First-principles data

When the reaction Rh(acac)2* + O* → Rh(acac)* + CH3C(O)2CHC(CH3)O* on Rh(211) (acac: acetylacetonate) is calculated with r2SCAN+rVV10//rev-vdW-DF2 (remark: the same calculation in rev-vdW-DF2 missed its lab check; DFT didn't follow the whole path; the slab's lower magnetic state isn't used; further bonds break past the saddle), the activation barrier from reactants adsorbed at infinite separation is 1.96 eV.

When the conversion of adsorbed AlH(CH<sub>3</sub>)<sub>2</sub>Cl and adsorbed CoCl into adsorbed AlH(CH<sub>3</sub>)Cl and adsorbed Co(CH<sub>3</sub>)Cl on Al/Co-terminated CoAl(110) is calculated with optB88-vdW//rev-vdW-DF2 (remark: the same calculation in rev-vdW-DF2 missed its lab check; the program warned about an electronic state; a lower minimum lies just before the saddle; only an estimate, as no saddle converged; further bonds break past the saddle), the activation barrier from reactants adsorbed at infinite separation is 0.79 eV.

When the Langmuir–Hinshelwood step RuCl₄* + BH₂* → RuCl₃* + BH₂Cl* on Ru(0001) is calculated with r2SCAN+rVV10//rev-vdW-DF2 (remark: the same calculation in rev-vdW-DF2 missed its lab check; further bonds break past the saddle; the top lies below the separated reactants or products), the activation barrier from reactants adsorbed at infinite separation is 0.51 eV.

We ran optB88-vdW//rev-vdW-DF2 on the TiF<sub>4</sub>* + Al* -> TiF<sub>3</sub>* + AlF* step on the Al-terminated Al<sub>3</sub>Ti(110) slab (remark: the same calculation in rev-vdW-DF2 missed its lab check; the saddle is only one stage's, and another may be higher; DFT didn't follow the whole path) and found that its activation barrier from reactants adsorbed at infinite separation is 0.89 eV.